compound & system & functional & density of states N(E) averaged over approximately E$_F$ ± 0.2 eV [states/eV per atom] & average Fermi velocity [10⁵ m/s] & strain energy [meV/atom] & longitudinal stress in uniaxial tension (+) or compression (−) [GPa] \\
\hline
B1 SSc & +2.4% uniaxial strain parallel to [110] & DFT (PBEsol) & 0.508 & 7.366 & 3.665 & 2.814 \\